Simulation summary

According to r²SCAN+U, triclinic CuHBS3O12 in P-1 has an abs(C_Q) for B of 0.302 MHz and a highest-frequency B NQR line of 0.159 MHz.

According to r2SCAN, tetragonal SrMnAsF in P4/nmm has a formation energy from the elements of -2.23 eV per atom.

According to r²SCAN+rVV10 shifted to the HSE06 gap, triclinic Sc(OH)Br2·5H2O in P-1 has a long-wavelength refractive index of 1.62, a high-frequency relative permittivity of 2.61, a real refractive index (589 nm) of 1.64, a double refraction at long wavelengths of 0.079, a double refraction for 589 nm light of 0.082 and an Abbe number V_d of 45.

At the r2SCAN level, monoclinic La2Ni2Ru in C2/c shows an absorption cross section per unit volume of a small sphere in water from 400 to 700 nm of 12 μm²/μm³ and an absorption cross section per unit volume of a small sphere in water from 700 to 1350 nm of 3.8 μm²/μm³.

At the r²SCAN+rVV10 level, Sr3US6 in R-3c shows a main component V_zz of the EFG tensor at S of 1.24 ×10²¹ V/m², a η_Q(S) of 0.36, an abs(C_Q) for S of 2.08 MHz and a highest-frequency S NQR line of 1.06 MHz.

According to r2SCAN, monoclinic Zr4Co2Ga5 in P2/m has a N(E_F) of 0.45 per eV per atom.

According to r2SCAN, orthorhombic YHf2Cu4Si4 in Immm has a calculated E_g of 0.00 eV.

According to r2SCAN, LiPN2 in I-42d has a CBM effective mass of 0.45 m_0.